Simulation summary

[DFT-PBEsol] MgZnSi2O6 [R3], +1% biaxial strain in the (10-10) plane: effective mass of electrons = 0.38 m_e
[SevenNet-l3i5 (machine-learned potential)] Ga6WHf [C2/m]: frequency of the lowest Γ-point optical mode (negative values denote imaginary frequencies) = 51.25 cm⁻¹
[GW (G₀W₀@PBE)] zinc-blende AlP [F-43m], -0.8% biaxial strain in the (001) plane: calculated direct band gap = 4.038 eV [expt.: unstrained AlP (zincblende, F-43m): smallest direct gap 3.62 eV (298 K)]
[rigid-ion Morse (force field)] Ti2ZrBa3O9 [P4mm], -1.2% biaxial strain parallel to (001) (remark: doubtful): mean atomic volume = 13.3 Å3/atom
[SevenNet-l3i5 (machine-learned potential)] NbTa2Hf2C5 [R-3m], -2% biaxial strain parallel to (0001): strain energy = 14.90 meV atom⁻¹, mean in-plane stress σ_∥ (positive = tensile) = -10.33 GPa
[rev-vdW-DF2] HgGeS2 [P-6m2] (remark: doubtful: the cell's symmetry or starting geometry may have kept it from a lower structure): heat of formation = 0.01 eV per atom
[DFT-PBEsol] RhBaSrO4 [I4mm], +2.4% biaxial strain parallel to (001): mean atomic volume = 14.7 Å3/atom
[DFT-PBE] CSn3 [P-4m2]: N(E) within ~0.2 eV of E_F = 0.397 states/eV per atom, average Fermi velocity = 7.625 10⁵ m/s
[DFT (LDA)] CaRbBr2I [Pmma], +2.4% [001] uniaxial strain, lateral dimensions fixed (remark: doubtful): harmonic average of the effective mass of holes over crystal directions = 1.049 m_e
[GFN1-xTB (tight binding)] Si6Ge5Sn [Cm]: mean atomic volume = 23.6 Å3/atom
[DFT-r2SCAN] Al2PAs [P-4m2]: relative total energy (Cm phase taken as zero) = -0.28 meV atom⁻¹
[PET-OMAD-S (machine-learned potential)] Ag2Ba2CSe [P-6m2]: mean atomic volume = 24.3 Å3/atom
[DFT-PBEsol] CSiO4 [P-6m2]: mean atomic volume = 13.4 Å3/atom
[DFT-PBEsol] AlGa5N6 [R3], -2.4% biaxial strain parallel to (0001): calculated bandgap = 2.33 eV
[DFT-PBE] PbSb2P2I2 [R3m]: N(E) within ~0.2 eV of E_F = 0.577 states/eV per atom
[DFT (LDA)] SiS2 (silicon disulfide) [Pa-3] (remark: doubtful: it includes the strain energy of another functional's geometry): relative total energy (Ibam phase taken as zero) = 323.2 meV atom⁻¹